Within r2SCAN, YCu4As2 in P42/mnm is found to have a lightness (L*) of 76, an a* of -3, a colour coordinate b* of -1 and a CIELAB chroma of 3.
Ca3PdGa3Si2 in P-62m was studied in r2SCAN, where its lightness (L*) equals 80, its a* equals -4, its colour coordinate b* equals 3 and its CIELAB chroma equals 5.
Within r2SCAN, Sr2Al2Ge3 in C2/m is found to have a lightness (L*) of 71, an a* of -1, a colour coordinate b* of -3 and a CIELAB chroma of 3.
La2Pd3Al in P63/mmc was studied in r2SCAN, where its lightness (L*) equals 81, its a* equals -1, its colour coordinate b* equals 9 and its CIELAB chroma equals 9.
RbTh2Se6 in Immm was studied in r2SCAN+rVV10, where its lightness (L*) equals 61, its a* equals 4, its colour coordinate b* equals 10 and its CIELAB chroma equals 10.
Within r2SCAN, Hf4MoGe3 in I4/mcm is found to have a lightness (L*) of 73, an a* of 2, a colour coordinate b* of 3 and a CIELAB chroma of 3.
PdSb2 in Pnnm was studied in r2SCAN, where its lightness (L*) equals 84, its a* equals -3, its colour coordinate b* equals 1 and its CIELAB chroma equals 3.
ZrTi2Rh3 in P4/mmm was studied in r2SCAN, where its lightness (L*) equals 76, its a* equals 3, its colour coordinate b* equals 4 and its CIELAB chroma equals 5.
ordered InSb0.75As0.25 in P-43m was studied in r2SCAN+rVV10, where its lightness (L*) equals 69, its a* equals 1, its colour coordinate b* equals 1 and its CIELAB chroma equals 1.
Within r2SCAN, Zr3IrPd in Cmcm is found to have a lightness (L*) of 79, an a* of 2, a colour coordinate b* of 6 and a CIELAB chroma of 7.
YNi5Ge2 in Immm was studied in r2SCAN, where its lightness (L*) equals 80, its a* equals 1, its colour coordinate b* equals 5 and its CIELAB chroma equals 5.
Within r2SCAN, Hf2Co3Ni in R-3m is found to have a lightness (L*) of 82, an a* of 0.00, a colour coordinate b* of 4 and a CIELAB chroma of 4.
Within r2SCAN, Y3Pd2PtIn3 in P-62m is found to have a lightness (L*) of 76, an a* of 0.00, a colour coordinate b* of 0.00 and a CIELAB chroma of 0.00.
La2Ir4CuAs3 in P-4m2 was studied in r2SCAN, where its lightness (L*) equals 75, its a* equals 0.00, its colour coordinate b* equals 4 and its CIELAB chroma equals 4.
Hf3P2 in Pnma was studied in r2SCAN, where its lightness (L*) equals 76, its a* equals -1, its colour coordinate b* equals 7 and its CIELAB chroma equals 7.
Within r2SCAN, MgSc8S4 in I4/m is found to have a lightness (L*) of 72, an a* of -2, a colour coordinate b* of 4 and a CIELAB chroma of 5.
Within r2SCAN, Mg2Pt3In2 in R-3m is found to have a lightness (L*) of 82, an a* of 0.00, a colour coordinate b* of 9 and a CIELAB chroma of 9.
SrZn3 in Pmmn was studied in r2SCAN, where its lightness (L*) equals 86, its a* equals -1, its colour coordinate b* equals 12 and its CIELAB chroma equals 12.
Ta2Au in I4/mmm was studied in r2SCAN, where its lightness (L*) equals 79, its a* equals 2, its colour coordinate b* equals -2 and its CIELAB chroma equals 3.
Within r2SCAN, LaTi2Rh2 in I4/mmm is found to have a lightness (L*) of 77, an a* of 1, a colour coordinate b* of 5 and a CIELAB chroma of 5.
Ta3W2Ru in P4/mmm was studied in r2SCAN, where its lightness (L*) equals 81, its a* equals 0.00, its colour coordinate b* equals 3 and its CIELAB chroma equals 3.
BaNi5Si2 in Immm was studied in r2SCAN, where its lightness (L*) equals 79, its a* equals 1, its colour coordinate b* equals 6 and its CIELAB chroma equals 6.
Within r2SCAN, CaMn2Ge2 in I4/mmm is found to have a lightness (L*) of 77, an a* of -7, a colour coordinate b* of 9 and a CIELAB chroma of 11.
HfNbMoAl in F-43m was studied in r2SCAN, where its lightness (L*) equals 75, its a* equals 6, its colour coordinate b* equals -6 and its CIELAB chroma equals 8.
Within r2SCAN, YMg4Au in P-62m is found to have a lightness (L*) of 84, an a* of 0.00, a colour coordinate b* of 2 and a CIELAB chroma of 2.
Within r2SCAN, Pd5AuIn6 in Cmmm is found to have a lightness (L*) of 80, an a* of 0.00, a colour coordinate b* of 4 and a CIELAB chroma of 4.
Within r2SCAN, Y3Ir2In3 in P-62m is found to have a lightness (L*) of 80, an a* of 0.00, a colour coordinate b* of 6 and a CIELAB chroma of 6.
Zr6Sn2Si in P-62m was studied in r2SCAN, where its lightness (L*) equals 74, its a* equals 11, its colour coordinate b* equals 5 and its CIELAB chroma equals 13.
Ta2NiPd6 in Fmmm was studied in r2SCAN, where its lightness (L*) equals 80, its a* equals 0.00, its colour coordinate b* equals 1 and its CIELAB chroma equals 1.
MgCuGe in P4/nmm was studied in r2SCAN, where its lightness (L*) equals 64, its a* equals 31, its colour coordinate b* equals -7 and its CIELAB chroma equals 32.
Ti3Ru4In in R-3m was studied in r2SCAN, where its lightness (L*) equals 81, its a* equals 0.00, its colour coordinate b* equals 0.00 and its CIELAB chroma equals 0.00.
Zr2BiSb in P63/mmc was studied in r2SCAN+rVV10, where its lightness (L*) equals 73, its a* equals 2, its colour coordinate b* equals -2 and its CIELAB chroma equals 3.